Simulation summary

Task: estimate the r²SCAN+rVV10 result for zb-GaN:Li,P with Li on 8.33% and P on 8.33% of cation sites (fully relaxed Ga40Li4P4N48 supercell, one special quasi-random structure).
Answer: average Bader charge of Ga 1.65 e, average Bader charge of P 3.42 e, average Bader charge of Li 0.87 e and average Bader charge of N -1.74 e

Task: estimate the ωB97X-D3(BJ) result for the gas-phase oxidative addition Rh(C2H4)Cp + PH3 → RhH(C2H4)(PH2)Cp.
Answer: net atomic charge of Rh in the product from Hirshfeld population analysis 0.32 e

Q: What does r²SCAN on HSE06 geometries give for C on O's site next to In on Hf's site in monoclinic HfO2 (P21/c) (charge 0, spin 1/2, on the O site with 3 Hf at a mean 2.08 Å, about C1 symmetry, nucleus: O with 3 Hf at 2.05 to 2.10 Å, 2.82 Å from the atom with the most spin)?
A: The nuclear quadrupole coupling constant of ¹⁷O is -0.72 MHz and the spin-up minus spin-down electron count in the atom's Voronoi cell is 0.022 electrons.

Task: estimate the TASK result for interstitial oxygen near the interface between Si4O5N2 and Si(001) (on the amorphous Si4O5N2 side of interface 1 at 2.7 Å, 1 N + 1 Si neighbours in the 0 state and 2 Si in the -2 state) (remark: one site in one model; one charge is only metastable; not converged with the cell's size; the same calculation in HSE06 missed its lab check).
Answer: defect level (0/-1) above E_V of silicon -0.23 eV

Q: What does r²SCAN on r²SCAN+rVV10 geometries give for an N atom (bonded to H, C and Si) of intact adsorbed SiH2(NHtBu)2 on amorphous InGaZnO4 bearing 6.9 OH groups per square nanometer (adsorption density 0.43 nm⁻²) (remark: one small patch, and a learned potential made the glass; the surface is metastable, as it has a lower form; a bond of the surface opens)?
A: The ground-state Bader charge of N is -1.56 e, the Bader charge on N in the core-hole state, including the charge of the hole is -1.35 e and the Bader electrons gained by the adsorbate upon core-hole creation (overestimates the charge transfer) is 0.14.

Q: What does rev-vdW-DF2 give for adsorbed SiH3Cl on tetragonal WSi2(112) (Si termination, 6.4 Br/nm² preadsorbed) (slab area 1.24 × 10⁻¹⁴ cm² per cell) (remark: this method missed its lab check on clean surfaces; the surface itself rearranges; the layer has a lower arrangement that the search missed)?
A: The surface binding energy of the adsorbate, E_b (negative if bound) is -0.34 eV and the ΔE_ads relative to the clean surface (positive = weaker adsorption) is -0.01 eV.

Q: What does LAK on r²SCAN geometries give for an O atom (bonded to 3 Ga; 3.30 Å from the defect) at an O vacancy holding two H (charge 0; as two H on metals; the missing O was bonded to 3 Ga; nearest metals Ga at 2.0 Å, Ga at 2.1 Å, Ga at 2.5 Å, Ga at 3.4 Å and In at 3.5 Å) in amorphous In-Ga oxide (In:Ga = 1:5) (remark: such values missed their lab check; a learned potential made the glass)?
A: The nuclear quadrupole coupling constant C_Q of ¹⁷O is 6.28 MHz.

Task: estimate the DFT (r2SCAN) result for an O atom (bonded to 1 In and 2 Ga at 1.80 to 2.20 Å) in amorphous oxide with a metal composition of In:Ga:Zn = 2:3:1 (quenched, defect-free, sample ID 8) (remark: such values missed their lab check; a learned potential made the glass).
Answer: nuclear quadrupole coupling constant C_Q of ¹⁷O 5.37 MHz and electric field gradient asymmetry parameter 0.51

Task: estimate the DFT (r2SCAN) result for (111) cleavage with Ni replacing Au atoms at the fracture plane in cubic gold (Fm-3m) (nickel sheet concentration 3.39/nm², equivalent to 1 in every 4 primitive planar cells, neutral supercell, split at an interlayer distance of 2.38 Å).
Answer: rigid separation energy in the large-separation limit 2.140 J m⁻²

Q: What does r²SCAN with a full core hole give for an O atom (neighbours Zn at 1.98 Å (which has 4 O), Zn at 1.99 Å (4 O), Zn at 2.00 Å (4 O), In at 2.08 Å (5 O); 2.38 Å from the defect) at an O vacancy (charge +2; the missing O was bonded to 2 In and 2 Zn; nearest metals In at 2.4 Å, Zn at 2.5 Å, Zn at 2.7 Å, In at 2.8 Å and Zn at 2.9 Å) in amorphous indium-zinc oxide (1:2 In:Zn) (1 eV line broadening, absolute energy scale set by the measured peak of ZnO) (remark: such values missed their lab check; a learned potential made the glass; includes a lasting rearrangement of the glass)?
A: The onset energy of the oxygen K-edge NEXAFS spectrum at the 0.25 Mb level is 531.58 eV, the normalized first moment of the O K-edge XAS spectrum over 528–548 eV is 538.89 eV, the position of the 1st of 5 absorption peaks at the O K edge is 534.2 eV, the photon energy of O K-edge absorption peak 2 of 5 is 536.0 eV, the hν at O K-edge XAS peak 3 of 5 is 537.7 eV and the energy of the 4th of 5 peaks in the oxygen K-edge X-ray absorption spectrum is 543.9 eV.

Task: estimate the ωB97M-V//ωB97X-D3(BJ) result for the vapor-phase ligand metathesis of ScCl3 with In(CH3)3 giving Sc(CH3)Cl2 and In(CH3)2Cl (remark: not checked against measurements).
Answer: enthalpy of reaction at 298 K 52.2 kJ mol⁻¹, Gibbs free energy of the products relative to the reactants at 100 °C and 1 bar 46.9 kJ mol⁻¹, Gibbs free energy of the products relative to the reactants at 200 °C and 1 bar 45.4 kJ mol⁻¹, Gibbs free energy of the products relative to the reactants at 300 °C and 1 bar 43.8 kJ mol⁻¹ and Gibbs free energy of the products relative to the reactants at 400 °C and 1 bar 42.2 kJ mol⁻¹

Q: What does HISS give for the point defect W_Al in α-alumina (net magnetization 0 μB (q = -3), 1 μB (q = -4)) (remark: one charge is never the lowest (negative U); an unsure charge correction; one vibration describes it poorly; a lower state was found; such values missed their lab check)?
A: The Huang–Rhys factor in charge state -3, starting from the geometry of charge state -4 is 38, the effective mode energy in charge state -3, one-dimensional -3/-4 configuration coordinate is 42 meV and the effective mode energy in charge state -4, one-dimensional -3/-4 configuration coordinate is 47 meV.

Q: What does RPBE//rev-vdW-DF2 give for H elimination from cyclo[C(CH3)CH2CH2CH2CH]* to cyclo[C(CH3)CH2CH2CHCH]* + H* on HfSi(210) with Si termination (axes b < c < a) (remark: the reactant is unbound in this method, so this means little)?
A: The activation energy from the adsorbed reactant is 1.05 eV.

Task: estimate the PBEsol on r²SCAN geometries result for Si on Hf's site (3.0 Å into the amorphous HfO2 from the electrode's outer plane; nearest its centre are Si at 0.0 Å, O at 1.6 Å and O at 1.6 Å) in a stack of TaN(001)/amorphous HfO2/TaN(001) with an excess of 4.8 O atoms nm⁻² (remark: atoms' shifts narrowly missed their lab check; one small model of the interface; the stack has a lower, rebuilt form; includes a wider rearrangement of the stack).
Answer: mean initial-state Hf 4f core-level shift (CLS) in binding energy due to the defect for 2 atoms at 3.7 Å from its centre 0.11 eV, initial-state N 1s XPS shift produced by the defect at a single atomic site 3.7 Å from its center -0.10 eV and initial-state O 1s XPS shift produced by the defect at a single atomic site 3.8 Å from its center -0.06 eV

Task: estimate the RPBE on rescaled r²SCAN geometries result for interstitial P in Ta (Im-3m) (under 1 bar of P2, if no compound forms) (remark: not checked against measurements).
Answer: log10 of the equilibrium concentration of dissolved P in atoms per host atom at 400 °C -2.2 and log10 of the equilibrium concentration of dissolved P in atoms per host atom at 800 °C -3.1

Q: What does RPBE//rev-vdW-DF2 give for the reaction MoOI2* → MoI2* + O* on Mo/Si-terminated tetragonal MoSi2(110)?
A: The activation energy from the adsorbed reactant is 0.93 eV.

Q: What does DFT (r2SCAN) give for an O atom (bonded to 1 In and 2 Ga; 2.69 Å from the defect) at interstitial H (charge +1; as a hydroxyl; nearest metals Zn at 2.4 Å, Zn at 2.4 Å, In at 2.5 Å, In at 2.6 Å and Ga at 2.7 Å) in amorphous In-Ga-Zn oxide (In:Ga:Zn = 2:1:2) (remark: such values missed their lab check; a learned potential made the glass)?
A: The nuclear quadrupole coupling constant C_Q of ¹⁷O is 4.77 MHz and the electric field gradient asymmetry parameter is 0.46.

Task: estimate the BEEF-vdW on rev-vdW-DF2 geometries result for an ordered monolayer of the phosphonic acid C8H19O3P (R-PO(OH)2 → RPO3H* + H*, R = octyl, H* on a surface anion) on clean GaN(10-10) surface (grafting density 2.43 molecules/nm², 2 per simulation cell) (remark: this kind of calculation missed its lab check; such changes were mostly too negative; protons moved, so the layer isn't quite the equation's product).
Answer: work function change upon coating (vacuum level shift, no band bending) 0.88 eV

Task: estimate the LAK on r²SCAN geometries result for an O atom (bonded to 1 In and 2 Ga; 3.03 Å from the defect) at an O vacancy (charge 0; the missing O was bonded to 1 Ga and 2 Zn; nearest metals Zn at 1.5 Å, Ga at 1.7 Å, Zn at 1.9 Å, Ga at 3.2 Å and In at 3.6 Å) in amorphous oxide with a metal composition of In:Ga:Zn = 1:4:1 (remark: such values missed their lab check; a learned potential made the glass; includes a lasting rearrangement of the glass).
Answer: nuclear quadrupole coupling constant C_Q of ¹⁷O 4.79 MHz

Task: estimate the r²SCAN+rVV10 result for ZrCl4 adsorbed on α-cristobalite SiO2(101) with 4.9 Cl per nm² (coverage 0.61 per nm², intact).
Answer: surface preparation energy (distortion to the adsorption geometry) 0.05 eV, deformation energy of the adsorbate 0.11 eV, interaction energy of adsorbate and substrate frozen in their adsorbed geometries -0.55 eV, nonlocal vdW term of the adsorption energy -0.34 eV, change in vibrational zero-point energy (ZPE) due to adsorption 0.01 eV and highest harmonic vibrational frequency of the adsorbate 414 cm-1

Q: What does optB86b-vdW on r²SCAN geometries give for Ni in solid solution in cubic Mo3Al (Pm-3n) (Δμ_i ≤ 0 and vacancy E_f ≥ 0 as the only bounds on the rich limits, no limits from other compounds) (remark: the same calculation in r2SCAN missed its lab check; this route is in doubt)?
A: The equilibrium activation energy Q for diffusion via Mo vacancies in the Mo-rich limit, measured from its lowest-energy site is 6.44 eV and the activation energy for Mo-vacancy-mediated diffusion at equilibrium under Al-rich conditions, referenced to the most stable site is 5.19 eV.

Task: estimate the DFT (r2SCAN) result for the point defect Pd_Sc in cubic ScAl (Pm-3m).
Answer: Pd Bader charge -2.07 e, atomic magnetic moment of palladium 0 Bohr magnetons, relaxation volume -7.4 Å3, shortest Pd-Al interatomic distance 2.67 Å and shortest Pd-Sc interatomic distance 3.38 Å

Q: What does DD-r²SCAN give for La on Hf's site next to a vacancy of O in HfSiO4 (I41/amd) (in its lowest form at each charge) (remark: not checked against measurements)?
A: The lowest principal value of the elastic dipole tensor for q = -1, E_F = E_VBM (positive = expansive) is 14.1 eV, the intermediate principal double-force moment of the defect (elastic dipole, positive = expansive), charge -1, Fermi level at the top of the valence band is 21.9 eV and the maximum principal elastic dipole, charge -1, E_F − E_VBM = 0 (positive for expansion) is 22.5 eV.

Q: What does r²SCAN+rVV10 give for the reaction Al-O + H2O → Al-OH + H-O of one molecule with one Al-O bond in LaAlO3 in the amorphous state (before adsorption, representative 1.78 Å Al–O bond, attacked Al with 4 O neighbours, leaving O with 2 Al + 1 La neighbours at 114°, 122° to the bond) (remark: a learned potential made the glass)?
A: The net charge on the attacked Al by Bader partitioning is 2.48 e and the AIM charge on the departing oxygen atom is -1.63 e.

Task: estimate the r²SCAN+rVV10 result for the band of the O-H stretch of weakly hydrogen-bonded OH bonded to Al (one mode per cell) at the reacting site after the step O-H* + HfCl4 → O-HfCl3* + HCl on AlN(10-10) passivated with one OH group on every outermost Al and one H atom on every outermost N (computational cell 0.9 nm² in area) (remark: the product may have lower forms; rough for a hydrogen-bonded group).
Answer: band position with Morse anharmonic correction 3640 cm-1

Task: estimate the HISS result for the point defect Pt_C in cubic diamond (carbon) (net magnetization 1 μB (q = +1), 0 μB (q = 0)) (remark: the spin is unsure; such values missed their lab check).
Answer: vertical emission energy for radiative electron capture at charge state +1 2.94 eV, E_abs for electron photoemission to the conduction band from q = 0 (vertical) 3.67 eV, vertical photoluminescence energy for hole capture at charge 0 2.35 eV and vertical absorption energy for exciting a valence band electron to the defect at charge +1 3.08 eV

Q: What does PBE0-D3(BJ) on r²SCAN+rVV10 geometries give for one NO molecule in amorphous SiO2 network averaging 1/6 OH group per Si atom (model stoichiometry Si36O75H6) (most stable site in a single supercell, center 3.19 Å from the nearest unperturbed host atom, shortest guest–host distance d(N–O) = 2.99 Å) (remark: not checked against measurements; the glass is a bond-switching model; the search can miss sites where the gas takes an electron or reacts)?
A: The solution energy (relative to the free gas, negative if bound) is -0.30 eV.

Task: estimate the r²SCAN+rVV10 on rev-vdW-DF2 geometries result for an ordered monolayer of the alcohol C4H10O (R-OH → RO* + H*, R = butyl, H* on a surface anion) on wurtzite ZnO, clean (10-10) surface (remark: this kind of calculation missed its lab check; at one density or more, protons moved, so the layer isn't quite the equation's product).
Answer: most stable coverage by energy per molecule (among 2.98, 3.98 and 4.47) 3.98 molecules/nm²

Task: estimate the RPBE result for a 4-atom antimony nucleus on the clean ZrN(100) surface (lowest-energy isomer identified, without surface reaction) (remark: the same calculation in r2SCAN+rVV10 missed its lab check; the program warned about an electronic state).
Answer: energy to remove one atom from the cluster as an isolated adatom 0.48 eV

Q: What does r²SCAN+rVV10 + harmonic transition-state theory on rescaled rev-vdW-DF2 geometries and vibrations give for outward N diffusion at the (0001) surface of ferromagnetic Co (weakest-bound N_ads of 5 per cell (10.5 atoms nm⁻²), starting 2.15–4.3 Å below the surface and ending in the first 2.15 Å below it, both at minimum-energy sites, coadsorbates staying on the surface) (remark: not checked against measurements)?
A: The log₁₀(k/s⁻¹) at 200 °C is -2.8, the log₁₀(k/s⁻¹) at 300 °C is -0.1 and the log₁₀(k/s⁻¹) at 400 °C is 1.9.

Task: estimate the r²SCAN+rVV10 result for the reaction Si-C + H2S → Si-SH + H-C of one molecule with one Si-C bond in H-free a-SiO_xC_y with 9 at.% C (cell composition Si42C10O64) (one low-product-energy Si–C bond of 1.97 Å, attacked Si with 3 O and 1 C neighbours, leaving C with 4 Si neighbours, bond angles of 100°, 110° and 111° to it at the leaving C) (remark: the glass is a bond-switching model; the highest of 2 saddles).
Answer: ZPE of the transition state minus that of the free gas and the empty glass 0.03 eV

Task: estimate the rev-vdW-DF2 on r²SCAN+rVV10 geometries result for one Ne atom in amorphous ZnSnO3 (at one cell's bottleneck, in a ring of 2 Sn, 4 Zn and 6 O atoms, centred 1.44 Å from the nearest atom of the undisturbed glass, closest contact Ne to O 2.18 Å) (remark: not checked against measurements; a learned potential made the glass; bonds of the glass change).
Answer: permeation energy barrier ΔE_perm (top of the easiest pathway through the glass, with the free gas as zero) 2.74 eV